DFT results

N₂H₄ adsorbed on the clean Ni(111) surface, not dissociated, surface concentration 1.20E14 cm-2 by r2SCAN+rVV10 -> shortest N_ads–Ni_surf bond distance 2.03 angstrom, largest N-N bond length change, adsorbed minus free molecule 0.029 angstrom, largest N-H bond length change upon adsorption 0.009 angstrom